Computed values

| crystal | space group | case | functional | remark | segregation energy per Nb atom from the bulk to the relaxed fracture surface (negative for an embrittler) [eV] | change in relaxed work of separation ΔW_sep/W_sep,0 relative to the pure crystal [%] |
|---|---|---|---|---|---|---|
| Rh | No. 225 | (111) cleavage with Nb replacing Rh atoms at the fracture plane, 4.0 Nb per nm² or 1 per 4 primitive cells of the plane, neutral cell, cut between atomic planes 2.19 Å apart | r2SCAN+rVV10 on r2SCAN geometries | the same calculation in r2SCAN missed its lab check; r2SCAN probably overstates the clean faces' magnetism | 0.31 | 3.7 |